Calculated properties

Sb₃As [R3m, No. 160]; PW91 (remark: doubtful: the cell and its end members may not have kept one structure); mixing energy relative to Sb and As in the R-3m structure 7.966 meV/atom